At the MACE-MPA-0+D3(BJ) (machine-learned potential) level, SiSSe (space group P3m1) (at the lattice parameters of GeSSe) shows a Hill-averaged shear modulus GH of 18.80 GPa, a Young's modulus (Voigt–Reuss–Hill average) of 46.77 GPa, a second-order elastic constant C11 of 115.6 GPa, a second-order elastic constant C12 of 32.54 GPa, a second-order elastic constant C13 of 3.72 GPa and a second-order elastic constant C33 of 30.30 GPa.
According to PET-MAD-S 1.6 (machine-learned potential), calcium titanate (CaTiO3) (space group Pm-3m) (at the lattice parameters of SrTiO3) has a Hill-averaged shear modulus GH of 100.9 GPa, a Young's modulus (Voigt–Reuss–Hill average) of 249.1 GPa, a second-order elastic constant C11 of 299.4 GPa, a second-order elastic constant C12 of 84.32 GPa, a second-order elastic constant C44 of 96.76 GPa and a VRH Poisson's ratio of 0.234. In the lab, unstrained CaTiO3 (perovskite, Pnma) shows a shear modulus of 104 GPa and a Poisson's ratio of 0.25.
According to PET-MAD-S 1.6 (machine-learned potential), ordered AlAs0.5Sb0.5 (space group P-4m2) has a Hill-averaged shear modulus GH of 22.83 GPa, a Young's modulus (Voigt–Reuss–Hill average) of 61.01 GPa, a second-order elastic constant C11 of 97.98 GPa, a second-order elastic constant C12 of 80.25 GPa, a second-order elastic constant C13 of 46.57 GPa and a second-order elastic constant C33 of 60.89 GPa.
At the PET-OMAD-S (machine-learned potential) level, ordered Zr0.5Ti0.5Si (space group P-6m2) shows a Hill-averaged shear modulus GH of 65.73 GPa, a Young's modulus (Voigt–Reuss–Hill average) of 167.3 GPa, a second-order elastic constant C11 of 178.8 GPa, a second-order elastic constant C12 of 95.92 GPa, a second-order elastic constant C13 of 91.58 GPa and a second-order elastic constant C33 of 189.9 GPa.